Simulation summary

When Mg2BaSe2S (Cmc21) is calculated with HSE, the calculated band gap is 3.50 eV.

When holmium oxychloride (P4/nmm) is calculated with HSE (remark: 4f levels left out), the calculated band gap is 6.54 eV.

When P4O6S4 (I-4c2) is calculated with HSE, the calculated band gap is 5.19 eV.

We ran HSE on ordered Na0.5Li0.5ZnSb (P-4m2) and found that its calculated band gap is 1.04 eV.

We ran r²SCAN on WCaN3 (C2/m) and found that its calculated band gap is 0.85 eV.

We ran GW (G0W0 from r²SCAN) on CdHgSiTe4 (I-4) and found that its calculated band gap is 2.14 eV.

When NbSCl3 (P2/c) is calculated with r²SCAN+D4, the calculated band gap is 1.16 eV.

We ran HSE on CrSI (P42/mmc) and found that its calculated band gap is 0.94 eV.

When thallium vanadium sulfide (I-43m) is calculated with HSE06 with spin-orbit coupling, the calculated band gap is 2.59 eV. In experiments on Tl3VS4 (I-43m), the band gap is 1.8 eV.

When BiInLi2 (Fm-3m) is calculated with HSE, the calculated band gap is 0.00 eV.

We ran evGW0 on spinel mercury indium sulfide and found that its calculated band gap is 1.62 eV. Experiment gives it a band gap of 2.0 eV (spinel, 300 K, direct, optical).

We ran HSE on AlLuF6 (P21/c) and found that its calculated band gap is 9.72 eV.